| Compound | Space group | System | Functional | Remark | Result |
|---|---|---|---|---|---|
| aqueous cleavage of the Ge-Ge bond of Ge(GeH3)(OH)2-GeH3 (a cluster model of germanium) by F⁻ with NH4⁺ | - | 3 additional explicit water molecules, 1 M preassociated etchant, direct pathway without an adduct, not the lowest pathway found | r2SCAN-D4/SMD//B3LYP-D4 | this method missed its lab check; ωB97M-V's barriers for Ge and SiGe are far above those from measured etch rates | ΔG‡(25 °C, largest rise from reactants or any earlier minimum) 109.7 kJ mol⁻¹ |
| BN | F-43m | interstitial Zn | DFT (r2SCAN) | - | distance between Zn and its nearest neighbor N in the +2 charge state 1.74 Å |
| FeSi-type RuSi | P213 | S on Si's site, in the growth that favours it most, with chemical potentials relative to the elements of -1.05 eV for S and -1.32 eV for Si | r2SCAN with HSE06 band edges + a hydrogenic model with r2SCAN's band mass | an unsure finite-size correction; not checked against measurements | E_form at the VBM (q = +1) 1.66 eV; E_form at the VBM (q = 0) 2.39 eV |
| GeAsSe | Pnna | N on Se's site | r2SCAN+rVV10 | - | unpaired electron count at charge +1 0.0; unpaired electron count at charge 0 1; unpaired electron count at charge -1 0.0; m_loc(N), q = 0, PAW-sphere projection 0.47 Bohr magnetons |
| (0001) surface of β-Si3N4 bearing 6.0 NH2 and 6.0 NH per square nanometer | - | band of the rock of NH2 bonded to Si (2 modes per cell) at the reacting site before the step N-H* + SiMe2(NMe2)2 → N-SiMe(NMe2)2* + CH4, 1.5 nm² supercell | r2SCAN+rVV10 | not checked against measurements; less sure, as it couples to atoms that were held | IR intensity per cell with the field normal to the surface 6.3 km/mol |
| diamond cubic silicon | Fd-3m | Ni_{i} center, minimum-energy configuration at every charge state | hybrid DFT (HSE06) | - | Ω_rel at q = 0 4.7 Å^3; dE_f/dε for biaxial strain in the (001) plane, tension positive, q = 0 -36 meV/%; strain derivative of the defect formation energy for uniaxial stress along [110] (tensile strain positive), charge state 0, minimum over defect orientations -23 meV/%; highest slope of formation energy vs. tensile strain among defect orientations, uniaxial stress along [110], charge 0 -11 meV/% |
| the reaction BH2OC(CH3)(CHC(CH3)(O))* → acac* + BH2* on Co(0001) | - | acac: acetylacetonate | harmonic transition-state theory on RPBE//rev-vdW-DF2 | the reactant is unbound in this method, so this means little | log10 of the forward rate constant in s⁻¹ at 200 °C 5.3; log10 of the forward rate constant in s⁻¹ at 300 °C 6.7; log10 of the forward rate constant in s⁻¹ at 400 °C 7.7 |
| pair of neutral Os atoms in vacuum | - | lowest-energy state found, with respect to the isolated atoms | scalar-relativistic Hartree-Fock | not checked against measurements; lacks spin-orbit coupling, which matters here | interaction potential at an internuclear distance of 1.8 Å 6.750 eV; interaction potential at an internuclear distance of 2 Å 2.862 eV |
| the gas-phase ion-pair formation e⁻ + ZrCl4(OH2) → ZrCl3(OH2)⁺ + Cl⁻ + e⁻ | - | - | B2GP-PLYP-D3(BJ)//ωB97X-D3(BJ) | not checked against measurements | 0 K thermochemical limit for the reaction 7.65 eV |
| gaseous diethylselenium (SeEt2) | - | Se atom (bonded to 2 C), molecule in vacuo | r2SCAN on r2SCAN+rVV10 geometries | - | initial-state Bader charge of Se (no core hole) 0.10 e; Bader atomic charge q(Se) in the core-hole final state, hole charge counted 0.26 e |
| (101)-oriented α-cristobalite SiO2 with a single-silanol surface concentration of 4.9 × 10¹⁴ cm⁻² | - | Hf atom (in C6H16HfN2; bonded to 2 N, and to 2 O of the surface) of the adsorbed product of the step O-Hf(NEtMe)3* + H → O-Hf(NEtMe)2* + HNEtMe (earlier: Hf(NEtMe)4 binds at O-H and loses NEtMe as HNEtMe), adsorbed at an areal density of 0.61/nm² | r2SCAN+rVV10 | the product may have lower forms | smallest bond length d(Hf–N) 2.02 Å; maximum Hf–N bond length 2.08 Å; shortest Hf–O bond length to the surface 1.99 Å; longest Hf–O bond length to the surface 2.33 Å; Δz above the uppermost heavy atom of the adsorbate-free surface 1.2 Å |
| the gas-phase reaction GeMe3(SiH3) → GeMe2(SiH3) + Me | - | - | r2SCAN-D4//PBE0-D3(BJ) | - | BDE at 298 K 297.1 kJ mol⁻¹ |